DFT results

With LC-ωPBE-D3(BJ)/SMD//B3LYP-D4 with no outer waters, we obtain for the aqueous conversion of [MoO2(C2HO4)2(H2O)2] (distorted octahedral, singlet, ligand bound by 2 carboxyl O, protonated at carboxyl O ×2) to [MoO2(C2HO4)2] (octahedral, singlet, ligand bound by 4 carboxyl O, protonated at carboxyl O ×2) (balanced by liquid water; ligand, in any protonation state: oxalate) (remark: not checked against measurements) a Gibbs energy change under standard-state conditions at 25 °C of -29.9 kJ/mol.
Calculations on the aqueous conversion of [Au(C2H8NO)(OH)(H2O)2]³⁺ (square planar, singlet, ligand bound by 1 amine N, protonated at alcohol O ×2) to [Au(C2H7NO)(H2O)3]³⁺ (square planar, singlet, ligand bound by 1 amine N, protonated at alcohol O) (balanced by liquid water; ligand, in any protonation state: ethanolamine) with ωB97M-V/SMD//B3LYP-D4 with no outer waters (remark: not checked against measurements; a structure keeps a stray imaginary mode) yield a Gibbs energy change under standard-state conditions at 25 °C of 4.2 kJ/mol.
Calculations on the aqueous conversion of [Ga(C2H7NO)(H2O)4]³⁺ (octahedral, singlet, ligand bound by 1 alcohol OH and 1 amine N, protonated at coordinated alcohol O) to [Ga(C2H8NO)(OH)(H2O)4]³⁺ (octahedral, singlet, ligand bound by 1 alcohol OH, protonated at amine N and coordinated alcohol O) (balanced by liquid water; ligand, in any protonation state: ethanolamine) with ωB97M-V/SMD//B3LYP-D4 with no outer waters (remark: not checked against measurements) yield a Gibbs energy change under standard-state conditions at 25 °C of 6.2 kJ/mol.
With LC-ωPBE-D3(BJ)/SMD//B3LYP-D4 with no outer waters, we obtain for the aqueous conversion of [Cu(NO3)(OH)(H2O)3] (square pyramidal, doublet, ligand bound by 1 O) to [Cu(NO3)(OH)(H2O)2] (square planar, doublet, ligand bound by 1 O) (balanced by liquid water; ligand, in any protonation state: nitrate) (remark: not checked against measurements) a Gibbs energy change under standard-state conditions at 25 °C of -0.3 kJ/mol.
With r2SCAN-D4/SMD//B3LYP-D4 with no outer waters, we obtain for the aqueous conversion of [Sn(C2H6O7P2)(H2O)3] (roughly square pyramidal, singlet, ligand bound by 2 phosphoryl O, protonated at alcohol O and phosphoryl O ×2) to [Sn(C2H6O7P2)(H2O)] (seesaw, singlet, ligand bound by 1 alcohol OH and 2 phosphoryl O, protonated at coordinated alcohol O and phosphoryl O ×2) (balanced by liquid water; ligand, in any protonation state: 1-hydroxyethane-1,1-diphosphonate) (remark: not checked against measurements) a Gibbs energy change under standard-state conditions at 25 °C of -4.8 kJ/mol.
Calculations on the aqueous conversion of [Zn(OH)2(H2O)3] (distorted trigonal bipyramidal, singlet) to [Zn(OH)2(H2O)2] (tetrahedral, singlet) (water gained or lost referenced to the liquid) with PBE0-D3(BJ)/SMD//B3LYP-D4 with no outer waters (remark: not checked against measurements) yield a Gibbs energy change under standard-state conditions at 25 °C of -14.4 kJ/mol.
Calculations on the aqueous conversion of [Zr(CH3O3S)(OH)3(H2O)2] (distorted octahedral, singlet, ligand bound by 1 sulfuryl O) to [Zr(CH3O3S)(OH)3(H2O)3] (capped octahedral, singlet, ligand bound by 1 sulfuryl O) (balanced by liquid water; ligand, in any protonation state: methanesulfonate) with LC-ωPBE-D3(BJ)/SMD//B3LYP-D4 with no outer waters (remark: not checked against measurements) yield a Gibbs energy change under standard-state conditions at 25 °C of 28.5 kJ/mol.
With ωB97M-V/SMD//B3LYP-D4 with 12 explicit outer waters and a learned potential's vibrations, we obtain for the aqueous conversion of [Sc(SO4)(H2O)5]⁺ (pentagonal bipyramidal, singlet, ligand bound by 2 sulfuryl O) to [Sc(SO4)(H2O)7]⁺ (dodecahedral, singlet, ligand bound by 1 sulfuryl O) (balanced by liquid water; ligand, in any protonation state: sulfate) (remark: not checked against measurements; unsure by about 10 kJ/mol) a Gibbs energy change under standard-state conditions at 25 °C of 2.0 kJ/mol.
With LC-ωPBE-D3(BJ)/SMD//B3LYP-D4 with no outer waters, we obtain for the aqueous conversion of [Ce(H2PO4)(H2O)8]³⁺ (tricapped trigonal prismatic, singlet, ligand bound by 1 phosphoryl O, protonated at phosphoryl O ×2) to [Ce(H2PO4)(H2O)7]³⁺ (square antiprismatic, singlet, ligand bound by 1 phosphoryl O, protonated at phosphoryl O ×2) (balanced by liquid water; ligand, in any protonation state: phosphate) (remark: not checked against measurements) a Gibbs energy change under standard-state conditions at 25 °C of -11.4 kJ/mol.
Calculations on the aqueous conversion of [PbF2(H2O)] (distorted trigonal pyramidal, singlet) to [PbF2(H2O)2] (seesaw, singlet) (balanced by liquid water) with ωB97M-V/SMD//B3LYP-D4 with no outer waters (remark: not checked against measurements) yield a Gibbs energy change under standard-state conditions at 25 °C of 8.6 kJ/mol.
Calculations on the aqueous conversion of [MoO3(H2SiO4)]²⁻ (tetrahedral, singlet, ligand bound by 1 O, protonated at O ×2) to [MoO3(H3SiO4)(OH)]²⁻ (trigonal bipyramidal, singlet, ligand bound by 1 O, protonated at O ×3) (balanced by liquid water; ligand, in any protonation state: silicate) with PBE0-D3(BJ)/SMD//B3LYP-D4 with no outer waters (remark: not checked against measurements) yield a Gibbs energy change under standard-state conditions at 25 °C of 12.9 kJ/mol.
Calculations on the aqueous conversion of [Sn(H3SiO4)(OH)3(H2O)2] (distorted octahedral, singlet, ligand bound by 1 O, protonated at O ×3) to [Sn(H3SiO4)(OH)3(H2O)] (trigonal bipyramidal, singlet, ligand bound by 1 O, protonated at O ×3) (balanced by liquid water; ligand, in any protonation state: silicate) with ωB97M-V/SMD//B3LYP-D4 with no outer waters (remark: not checked against measurements) yield a Gibbs energy change under standard-state conditions at 25 °C of 9.0 kJ/mol.